Compound, Space group, Method, Result
TlBr2F, C2/m, r²SCAN+rVV10, electron effective mass along the b axis 0.46 m0; me* (6° from [001]) 0.53 m0; electron eff. mass (6° off the (100) normal) 0.67 m0
K2UZrO6, Fm-3m, DFT-r2SCAN, shear elastic modulus 82.9 GPa; Young's modulus 211 GPa; Poisson ratio (ν) 0.27; crystallographic density Dx 5.68 g cm⁻³; bulk modulus under hydrostatic loading 152 GPa; A^U 0.53